Calculated properties

monoclinic Ga₂Pd₂O₇ (C2/m, #12) | HSE | calculated smallest direct band-gap energy E_g,dir 3.23 eV